Relaxed structures from a DFT study of one impact of a neutral 25 eV Ar atom on aminated monoclinic HfO2(001), with 3.8 bridging NH2 and 3.8 bridging OH per nm², after adding 3.8 HF per nm²; incident along the normal, on a line that passes 0.12 Å from F 0.3 Å above the top and 1.94 Å from Hf 0.8 Å below the top

They can include metastable forms, forms that only their symmetry keeps from distorting, and reference structures, such as a clean host or a free molecule. Many lattices were held, and may come from another functional. Learned potentials proposed many of the starting structures, and made any amorphous part.

A slab (4 F, 28 H, 32 Hf, 8 N and 64 O atoms), relaxed in r2SCAN with the first 36 atoms held:
136
Lattice="10.179 0 0 0 10.3684 0 0 0 27.2" pbc="T T F"
H 9.373 1.047 2
H 4.284 1.05 2.001
H 4.287 6.232 2
H 9.374 6.232 2.001
H 3.098 2.048 2.49
H 8.188 2.046 2.488
H 3.101 7.231 2.486
H 8.187 7.23 2.488
N 3.767 1.36 2.815
N 8.857 1.359 2.814
N 3.769 6.543 2.813
N 8.856 6.543 2.814
O 4.429 3.962 3.258
O 9.518 3.962 3.258
O 4.428 9.146 3.258
O 9.518 9.146 3.258
H 0.518 0.019 3.366
H 5.608 0.019 3.365
H 0.519 5.203 3.365
H 5.607 5.203 3.37
O 1.145 0.739 3.639
O 6.234 0.739 3.64
O 1.146 5.925 3.638
O 6.234 5.923 3.642
Hf 2.993 4.974 4.156
Hf 8.082 4.974 4.157
Hf 2.992 10.159 4.157
Hf 8.082 10.158 4.157
Hf 5.071 2.413 4.383
Hf 10.161 2.412 4.382
Hf 5.071 7.597 4.383
Hf 10.16 7.596 4.383
O 1.775 3.385 4.637
O 6.864 3.384 4.637
O 1.775 8.568 4.637
O 6.864 8.569 4.637
O 3.533 1.255 5.476
O 8.623 1.254 5.475
O 3.533 6.439 5.475
O 8.623 6.438 5.476
O 4.032 3.901 5.779
O 9.121 3.901 5.779
O 4.031 9.085 5.779
O 9.121 9.085 5.779
O 0.759 1.69 6.323
O 5.848 1.691 6.324
O 0.759 6.874 6.323
O 5.848 6.876 6.324
Hf 2.431 2.792 6.661
Hf 7.52 2.792 6.661
Hf 2.43 7.976 6.661
Hf 7.52 7.976 6.662
Hf 4.657 0.236 7.119
Hf 9.746 0.236 7.118
Hf 4.657 5.42 7.118
Hf 9.746 5.42 7.118
O 1.257 4.292 7.381
O 6.347 4.293 7.381
O 1.257 9.476 7.381
O 6.347 9.477 7.381
O 3.063 1.341 8.064
O 8.153 1.341 8.064
O 3.063 6.525 8.064
O 8.153 6.525 8.064
O 3.56 3.855 8.339
O 8.65 3.855 8.339
O 3.56 9.039 8.339
O 8.65 9.039 8.339
O 0.281 0.88 9.009
O 5.37 0.88 9.009
O 0.28 6.064 9.009
O 5.37 6.064 9.009
Hf 1.993 4.95 9.29
Hf 7.082 4.95 9.29
Hf 1.993 10.135 9.29
Hf 7.082 10.135 9.29
Hf 4.195 2.394 9.722
Hf 9.285 2.394 9.722
Hf 4.195 7.578 9.722
Hf 9.285 7.578 9.722
O 0.812 3.458 10.024
O 5.901 3.457 10.024
O 0.812 8.642 10.024
O 5.901 8.642 10.024
O 2.629 1.283 10.649
O 7.719 1.283 10.649
O 2.629 6.467 10.649
O 7.719 6.467 10.649
O 3.094 3.959 10.938
O 8.183 3.959 10.938
O 3.094 9.143 10.938
O 8.183 9.143 10.938
O 4.886 1.748 11.675
O 9.975 1.748 11.675
O 4.886 6.932 11.675
O 9.975 6.932 11.675
Hf 1.565 2.745 11.939
Hf 6.654 2.745 11.939
Hf 1.565 7.929 11.939
Hf 6.654 7.929 11.939
Hf 3.653 0.263 12.344
Hf 8.743 0.263 12.344
Hf 3.653 5.447 12.344
Hf 8.743 5.447 12.344
O 0.39 4.331 12.706
O 5.48 4.331 12.705
O 0.39 9.516 12.705
O 5.48 9.515 12.706
H 1.023 5.05 13.008
H 6.112 5.05 13.008
H 1.023 10.234 13.008
H 6.112 10.234 13.008
O 2.073 1.207 13.158
O 7.162 1.207 13.158
O 2.073 6.391 13.158
O 7.162 6.391 13.158
F 2.85 3.764 13.422
F 7.94 3.764 13.422
F 2.85 8.948 13.422
F 7.94 8.948 13.422
N 4.455 1.088 14.413
N 9.544 1.089 14.413
N 4.455 6.272 14.413
N 9.544 6.272 14.413
H 0.387 1.176 14.453
H 5.476 1.176 14.452
H 4.033 2.018 14.477
H 9.123 2.019 14.476
H 0.387 6.361 14.452
H 5.477 6.361 14.452
H 4.034 7.202 14.477
H 9.122 7.202 14.478
H 4.129 0.541 15.208
H 9.218 0.542 15.208
H 4.13 5.725 15.208
H 9.22 5.724 15.208
